ordered Mg0.75Zn0.25Se0.75Te0.25 [Pm, #6] was studied in r²SCAN (remark: without LO-TO splitting), where its top optical phonon equals 297 cm⁻¹. Within GGA-PBEsol, ordered TaW0.5Mo0.5C2 [Amm2, #38] is found to have a density of states within about 0.2 eV of the Fermi level of 0.619 states/eV per atom, a shear modulus (Hill average) of 200.1 GPa, a Young's modulus (Hill average) of 502.8 GPa, a Poisson's ratio (Hill average) of 0.257, a longitudinal speed of sound in a polycrystal of 6.774 km/s and a transverse speed of sound in a polycrystal of 3.876 km/s. Within GAM, PbPt5 [Cmmm, #65] (on the lattice of Pt5Ga) is found to have a density of states within about 0.2 eV of the Fermi level of 0.890 states/eV per atom. Within LDA, ZnRbSb [P63/mmc, #194] (remark: doubtful: it includes the strain energy of another functional's geometry) is found to have an energy of formation of -0.4 eV per atom. Within HSE06, AlTe [Fm-3m] (-1.5% uniaxial strain along [001]) is found to have a density of states within about 0.2 eV of the Fermi level of 0.417 states/eV per atom, a mean Fermi velocity of 10.04 10⁵ m/s, an energy relative to the unstrained cell of 2.556 meV/atom and a uniaxial stress, positive in tension of -1.781 GPa. tantalum pentoxide (Ta2O5) [C2/m, #12] (-1% biaxial strain in the (100) plane) was studied in r²SCAN, where its theoretical band gap equals 3.7 eV. Experiment gives unstrained Ta2O5 (phase not stated) a band gap of 4.0 eV (approximate). Within PBEsol+D3(BJ)-ATM, In2Al2SbAs3 [P-4m2] is found to have a mean electron mass of 0.05 electron masses. AgCuBeGeS4 [I-4, #82] (on the lattice of BeCuAgGeSe4) was studied in MACE-MPA-0 (machine-learned potential), where its lowest optical phonon at the zone centre (negative if imaginary) equals 46.73 cm⁻¹.